Calculated properties

Au4InSnSb2 [I4/mmm], Cd-on-Au substitution (next to 2 In, 2 Sb and 2 Sn), on 1 of 16 sublattice sites by GGA-PBEsol => DOS within ~0.4 eV of EF 0.463 states/eV per atom
ordered Hf0.5Zr0.5Cr2 [F-43m] by MS2 => DOS within ~0.4 eV of EF 0.811 states/eV per atom
CaYPd5Ge2 [P4/mmm], As-on-Ge substitution, on 1 of 8 sublattice sites by r²SCAN => DOS within ~0.4 eV of EF 0.436 states/eV per atom
Ga12Al6ON14As3 [P31m] by AM05 => DOS within ~0.4 eV of EF 0.155 states/eV per atom
Sc4BBr3Cl2 [P-1], Se-on-Br substitution (site 1 of 2), on 1 of 9 sublattice sites by r²SCAN => DOS within ~0.4 eV of EF 0.370 states/eV per atom
Sc2RuNi [P4/mmm] by rVV10 => DOS within ~0.4 eV of EF 0.450 states/eV per atom
Sc2Pd2Ag [P4/mbm], neutral B interstitial defect, cell size N_atoms = 30 by BEEF-vdW => DOS within ~0.4 eV of EF 0.638 states/eV per atom
NbAu2 [P6/mmm] by LDA => DOS within ~0.4 eV of EF 0.379 states/eV per atom
Ni3Ga2Al [P-3m1] by r2SCAN-L => DOS within ~0.4 eV of EF 0.452 states/eV per atom
La4BiAsSe2 [P2/m], Pb substituting for Bi, 25% Pb by LAK => DOS within ~0.4 eV of EF 0.407 states/eV per atom
CsTcCl6 [R-3m], neutral vacant Tc site, cell size N_atoms = 32 by r2SCAN+SOC => DOS within ~0.4 eV of EF 1.168 states/eV per atom
cubic Nb3Sn, Ag-on-Sn substitution, on 1 of 8 sublattice sites by r2SCAN+SOC => DOS within ~0.4 eV of EF 1.091 states/eV per atom
Ti3AlC [Pm-3m] by LDA => DOS within ~0.4 eV of EF 0.687 states/eV per atom
Pt3In2 [P6_3/mmc], Ta-on-In substitution (site 2 of 3), on 1 of 16 sublattice sites by r2SCAN+SOC => DOS within ~0.4 eV of EF 0.275 states/eV per atom
ZnWN2 [P6_3mc] by SG4 => DOS within ~0.4 eV of EF 0.055 states/eV per atom
La2ZnGe [Fm-3m], K-on-La substitution, on 1 of 16 sublattice sites by HSE06 => DOS within ~0.4 eV of EF 0.512 states/eV per atom
Ta5WTiC7 [R3m], Nb-on-Ta substitution (site 5 of 5), with 20% niobium by GGA-PBEsol => DOS within ~0.4 eV of EF 0.332 states/eV per atom
Ti2Ge [P4/nmm], neutral H interstitial defect, cell size N_atoms = 24 by TM => DOS within ~0.4 eV of EF 0.839 states/eV per atom
Mg2TiGa [P4/mmm], neutral Ti vacancy, 32-atom cell by r2SCAN+rVV10 => DOS within ~0.4 eV of EF 0.534 states/eV per atom
YAu2Si2 [I4/mmm], Al substituting for Si, 1 in 10 by GGA-PBEsol => DOS within ~0.4 eV of EF 0.263 states/eV per atom
famatinite-type Cu3SbSe4, Na-on-Sb substitution, on 1 of 4 sublattice sites by LDA => DOS within ~0.4 eV of EF 0.529 states/eV per atom
La2Pd5Si2 [P4/mmm], neutral Pd-on-La antisite (12-fold site), 36-atom cell by r2SCAN+SOC => DOS within ~0.4 eV of EF 0.501 states/eV per atom
Sc9Ni3PtAu5 [Cm], far pair by HSE06 => DOS within ~0.4 eV of EF 0.527 states/eV per atom
MnFeAl2 [I-4m2] by r2SCAN+rVV10 => DOS within ~0.4 eV of EF 0.493 states/eV per atom, spin polarization around the Fermi energy -56.62 %, maximum local spin moment 3.175 Bohr magnetons